- SiO2(101) (α-cristobalite, 4.9 single silanols/nm²), reaction O-H* + GeCl4 + pyridine → O-GeCl3* + pyridine·HCl (first ligand exchange), cell area 1.63 nm²: transition-state theory on r2SCAN+rVV10 (remark: this method missed its lab check on barriers; the products lie above the transition state) lg(k/s⁻¹) for passage over the barrier from the adsorbed state at 100 °C 5.2, lg(k/s⁻¹) for passage over the barrier from the adsorbed state at 200 °C 6.5, lg(k/s⁻¹) for passage over the barrier from the adsorbed state at 300 °C 7.4, lg(k/s⁻¹) for passage over the barrier from the adsorbed state at 400 °C 8.0